First-principles data

Calculations on Mo2GeSe6 (space group C2/m, monoclinic) (at the lattice parameters of Mo2PtSe6) with DFT (LDA) yield a computed Eg of 0.00 eV. Calculations on C16H22Br6F2N2Si (space group P-1, triclinic) with HSE06+D3 yield a computed Eg of 3.64 eV. Calculations on ordered In0.5Ga0.5P0.25Sb0.75 (space group P3m1, trigonal) (-0.8% equibiaxial strain in (0001)) with WC yield a computed Eg of 0.00 eV. As measured, CuNbO3 (C2/m) has a band gap of 2.0 eV (approximate value). Calculations on CuNbO3 (space group P21/c) with HSE12s yield a computed Eg of 2.02 eV.